Sb2OF8 in P2/c / r2SCAN+rVV10 / shear modulus of elasticity: 12 GPa / E-modulus: 31 GPa
FeB-type NiY / r2SCAN meta-GGA / shear modulus of elasticity: 24 GPa / E-modulus: 65 GPa
Ni3Sr in R-3m / r2SCAN meta-GGA / shear modulus of elasticity: 39 GPa / E-modulus: 103 GPa
TaCu2KSe4 in Ama2 / r2SCAN meta-GGA / shear modulus of elasticity: 10 GPa / E-modulus: 26 GPa
Ti2NbC3 in P-3m1 / r2SCAN meta-GGA / shear modulus of elasticity: 207 GPa / E-modulus: 499 GPa
CuCoZr4 in P4/mcc / DFT-LDA / shear modulus of elasticity: 23 GPa / E-modulus: 66 GPa
PbLi2SiO4 in P3121 / r2SCAN meta-GGA / shear modulus of elasticity: 39 GPa / E-modulus: 102 GPa
Zr2HfO in Pnna / r2SCAN+rVV10 / shear modulus of elasticity: 80 GPa / E-modulus: 202 GPa
LaBa4O5 in I4 / r2SCAN meta-GGA / shear modulus of elasticity: 39 GPa / E-modulus: 99 GPa
NiLaNa in Cmcm / r2SCAN meta-GGA / shear modulus of elasticity: 10 GPa / E-modulus: 24 GPa
Au2Ca in Imma / r2SCAN meta-GGA / shear modulus of elasticity: 16 GPa / E-modulus: 45 GPa
Pd2Se in Pnma / r2SCAN meta-GGA / shear modulus of elasticity: 16 GPa / E-modulus: 46 GPa
Al3Cu7 in C2/m / r2SCAN meta-GGA / shear modulus of elasticity: 46 GPa / E-modulus: 124 GPa
Ir2Zr3Y in Fd-3m / r2SCAN meta-GGA / shear modulus of elasticity: 29 GPa / E-modulus: 79 GPa
Hg9Mg2Ba in I41/amd / r2SCAN meta-GGA / shear modulus of elasticity: 11 GPa / E-modulus: 31 GPa
PtLa4O8 in C2/m / r2SCAN+U+rVV10 / shear modulus of elasticity: 45 GPa / E-modulus: 118 GPa
AlCd2AgSe4 in I-42m / r2SCAN+rVV10 / shear modulus of elasticity: 16 GPa / E-modulus: 43 GPa
Sr2Ag2NiO2Se2 in I4/mmm / r2SCAN+rVV10 / shear modulus of elasticity: 43 GPa / E-modulus: 110 GPa
PdPrSb in P63/mmc / r2SCAN meta-GGA / shear modulus of elasticity: 35 GPa / E-modulus: 92 GPa
NiSr2Ge3 in Fmmm / GGA-PBEsol / shear modulus of elasticity: 40 GPa / E-modulus: 99 GPa
Te2Br2Cl2 in P1 / r2SCAN+rVV10 / shear modulus of elasticity: 8 GPa / E-modulus: 20 GPa
GaPt in P63/mmc / r2SCAN meta-GGA / shear modulus of elasticity: 45 GPa / E-modulus: 123 GPa
PbCs2O3 in Cmcm / r2SCAN meta-GGA / shear modulus of elasticity: 13 GPa / E-modulus: 34 GPa
Mg8Sn in Cmcm / r2SCAN meta-GGA / shear modulus of elasticity: 16 GPa / E-modulus: 42 GPa